Hg [Im-3m], r2SCAN structure by LAK + Boltzmann transport with a constant mean free path (remark: the same calculation in r2SCAN missed its lab check; the lattice has imaginary phonons at 295 K in one or more functionals) -> apparent carrier concentration from the magnitude of the mean Hall coefficient at 295 K 0.613 ×10²² cm⁻³, Hall mobility at 295 K divided by the mean free path in nm 3.64 cm²/Vs
Sn3Ba [P6_3/mmc, no. 194], r2SCAN structure by LAK + Boltzmann transport with a constant mean free path (remark: the same calculation in r2SCAN missed its lab check; so anisotropic that a polycrystal's value can lie far from the mean) -> apparent carrier concentration from the magnitude of the mean Hall coefficient at 295 K 1.19 ×10²² cm⁻³
In9Ni13 [C2/m, no. 12], r2SCAN structure, axes b < c < a by HSE06 + Boltzmann transport with a constant mean free path (remark: the same calculation in r2SCAN missed its lab check) -> apparent carrier concentration from the magnitude of the mean Hall coefficient at 295 K 3.87 ×10²² cm⁻³, Hall mobility at 295 K divided by the mean free path in nm 0.974 cm²/Vs
Pd5TlSe [P4/mmm], r2SCAN structure by HSE06 + Boltzmann transport with a constant mean free path (remark: the same calculation in r2SCAN missed its lab check) -> apparent carrier concentration from the magnitude of the mean Hall coefficient at 295 K 1.25 ×10²² cm⁻³, Hall mobility at 295 K divided by the mean free path in nm 2.38 cm²/Vs